Computed values

When Sn(Zr)^× in a sheet of ZrSnS4 (36-atom cell, from the pure elements) is calculated with PET-MAD-S 1.6 (machine-learned potential), the energy of formation is 4.03 eV.
When a neutral Au-on-Pt antisite in Ca2PtAu [Fm-3m] (32-atom cell, from the pure elements) is calculated with r2SCAN+D3(BJ)-ATM, the energy of formation is 0.37 eV.